Calculated properties

PET-OMat-S (machine-learned potential) predicts that FeWSn2 in P21 has a frequency of the lowest Γ-point optical mode (negative values denote imaginary frequencies) of 21.15 cm^-1.
GGA-PBE gives InAlTe2 in R-3m a frequency of the lowest Γ-point optical mode (negative values denote imaginary frequencies) of 49.68 cm^-1.
GGA-PBEsol predicts that In6PAs2Sb3 in P3m1 has a frequency of the lowest Γ-point optical mode (negative values denote imaginary frequencies) of 23.68 cm^-1.
r²SCAN predicts that Si in C2/m (+0.8% biaxial strain parallel to (001)) has a frequency of the lowest Γ-point optical mode (negative values denote imaginary frequencies) of 101.9 cm^-1.
PBE+D3(BJ) gives WMoTe4 in P-6m2 a frequency of the lowest Γ-point optical mode (negative values denote imaginary frequencies) of 29.72 cm^-1.
GGA-PBE gives NaO in Immm a frequency of the lowest Γ-point optical mode (negative values denote imaginary frequencies) of 178.2 cm^-1, an average high-frequency dielectric constant of 2.381 and a long-wavelength index of refraction (isotropic average) of 1.543.
PBE+D4 predicts that In3P2As in I-4m2 has a frequency of the lowest Γ-point optical mode (negative values denote imaginary frequencies) of 50.27 cm^-1.
Tersoff (force field) predicts that Ge3Si in C2/m has a frequency of the lowest Γ-point optical mode (negative values denote imaginary frequencies) of 162.7 cm^-1.
GGA-PBEsol gives Sc3In2N5 in I4/mmm (ε_biax = -3% in the (001) plane, all other strains zero) a frequency of the lowest Γ-point optical mode (negative values denote imaginary frequencies) of -131.0 cm^-1.
DFT-LDA predicts that GeSi2 in I-4m2 (+0.5% biaxial strain parallel to (001)) has a frequency of the lowest Γ-point optical mode (negative values denote imaginary frequencies) of 94.82 cm^-1.
GGA-PBEsol gives WO3 in Pm-3m (-3% biaxial strain in the (110) plane) a frequency of the lowest Γ-point optical mode (negative values denote imaginary frequencies) of -307.9 cm^-1.
SevenNet-0 (machine-learned potential) gives Ti3WSi8 in Amm2 a frequency of the lowest Γ-point optical mode (negative values denote imaginary frequencies) of 20.68 cm^-1.
MACE-MPA-0 (machine-learned potential) predicts that Li2Cr3NbO8 in R-3m (remark: not the ground state) has a frequency of the lowest Γ-point optical mode (negative values denote imaginary frequencies) of 91.14 cm^-1.
SevenNet-l3i5 (machine-learned potential) gives HfNbVSi6 in P2 a frequency of the lowest Γ-point optical mode (negative values denote imaginary frequencies) of 93.78 cm^-1.
DFT-LDA gives L12 Ag3Au in Pm-3m a frequency of the lowest Γ-point optical mode (negative values denote imaginary frequencies) of 110.2 cm^-1.
SevenNet-l3i5 (machine-learned potential) gives MnCoNiPb in F-43m a frequency of the lowest Γ-point optical mode (negative values denote imaginary frequencies) of 120.6 cm^-1.
GGA-PBEsol gives rutile SnO2 in P42/mnm (+2% biaxial strain in the (110) plane) a frequency of the lowest Γ-point optical mode (negative values denote imaginary frequencies) of 122.7 cm^-1.
PET-OMat-S (machine-learned potential) predicts that a sheet of MgI2 has a frequency of the lowest Γ-point optical mode (negative values denote imaginary frequencies) of 37.66 cm^-1.
MACE-MPA-0 (machine-learned potential) predicts that BaCaOS in Cmcm has a frequency of the lowest Γ-point optical mode (negative values denote imaginary frequencies) of -85.07 cm^-1.
r2SCAN+rVV10 gives ScPbPBr2 in P-6m2 (at 4.5 GPa) a frequency of the lowest Γ-point optical mode (negative values denote imaginary frequencies) of -152.5 cm^-1.
DFT-LDA predicts that GaBN2 in P-6m2 has a frequency of the lowest Γ-point optical mode (negative values denote imaginary frequencies) of -196.8 cm^-1.
GGA-PBEsol predicts that Cd2HgS3 in I-4m2 (+2% biaxial strain parallel to (001)) has a frequency of the lowest Γ-point optical mode (negative values denote imaginary frequencies) of 35.33 cm^-1.
GGA-PBEsol gives InGaSb2 in P3m1 (sheared by +3% between the [11-20] and [1-100] axes) a frequency of the lowest Γ-point optical mode (negative values denote imaginary frequencies) of 27.90 cm^-1.
PBE+D3(BJ) predicts that HgZn3S4 in P-4m2 has a frequency of the lowest Γ-point optical mode (negative values denote imaginary frequencies) of 35.06 cm^-1.
MACE-MPA-0 (machine-learned potential) predicts that Sr2ZrSnO6 in C2/m has a frequency of the lowest Γ-point optical mode (negative values denote imaginary frequencies) of 74.78 cm^-1.
GGA-PBEsol predicts that Al3PAs2 in Imm2 has a frequency of the lowest Γ-point optical mode (negative values denote imaginary frequencies) of 92.04 cm^-1, an average high-frequency dielectric constant of 9.123 and a long-wavelength index of refraction (isotropic average) of 3.021.
GGA-PBEsol predicts that ScSi2TaO8 in I-4m2 has a frequency of the lowest Γ-point optical mode (negative values denote imaginary frequencies) of 134.3 cm^-1, an average high-frequency dielectric constant of 4.393, a long-wavelength index of refraction (isotropic average) of 2.096 and a Δn (ne − no) of 0.062.
GGA-PBEsol predicts that MgZn2Te3 in P3m1 has a frequency of the lowest Γ-point optical mode (negative values denote imaginary frequencies) of 34.57 cm^-1, an average high-frequency dielectric constant of 7.928 and a long-wavelength index of refraction (isotropic average) of 2.816.
PET-OMat-S (machine-learned potential) predicts that LaPd2Si3 in P6/mmm has a frequency of the lowest Γ-point optical mode (negative values denote imaginary frequencies) of 51.66 cm^-1.
DFT-LDA gives SnPb3S4 in Cmmm (at a pressure of 4 GPa) a frequency of the lowest Γ-point optical mode (negative values denote imaginary frequencies) of 43.77 cm^-1.
GGA-PBEsol gives BiTlSe2 in R-3m a frequency of the lowest Γ-point optical mode (negative values denote imaginary frequencies) of 45.51 cm^-1.
GGA-PBEsol gives CaH2 in P42/mnm (at 16 GPa) a frequency of the lowest Γ-point optical mode (negative values denote imaginary frequencies) of -625.9 cm^-1.